Calculated properties

Crystal & Space group & System & Method & Remark & Emission peak if radiative (electron capture at charge 0) [eV] \\
\hline
HfZrO4 & #65 & Er incorporated on the Zr sublattice & r2SCAN with HSE06 band edges + a polaron self-interaction correction & such peaks were too low in GaN; this method missed its lab check on levels & 3.57 \\